DFT results

| formula | space group | method | RMS Fermi speed [×10⁶ m/s] | ω_log [meV] | α²F(ω)/ω-weighted RMS phonon energy [meV] | λ⟨ω²⟩ [meV²] | phonon energy at 50% of the integrated e-ph coupling strength λ [meV] | phonon cutoff energy [meV] |
|---|---|---|---|---|---|---|---|---|
| hexagonal TbPdAl | P-62m, no. 189 | DFT-r2SCAN | 0.42 | 12 | 16 | 120 | 12 | 38 |